First-principles data

Within r²SCAN+rVV10, TlPbI3 [Cmcm] is found to have a ΔHf of -0.73 eV per atom.
Within r2SCAN, SrP3 [C2/m] is found to have a ΔHf of -0.78 eV per atom.
Within r2SCAN, BaTm2O4 [Pnma] is found to have a ΔHf of -3.68 eV per atom.
DyCrO3 [Pnma] was studied in r²SCAN+U, where its ΔHf equals -3.26 eV per atom.
Within r2SCAN, K4CuV5O15Cl [P4] is found to have a ΔHf of -2.38 eV per atom.
CuAlGeS4 [I-4] was studied in r2SCAN, where its ΔHf equals -0.73 eV per atom.
elpasolite K2NaScF6 was studied in r2SCAN, where its ΔHf equals -3.58 eV per atom.
Within r²SCAN+U, ZnGaCrO4 [Imma] is found to have a ΔHf of -2.17 eV per atom.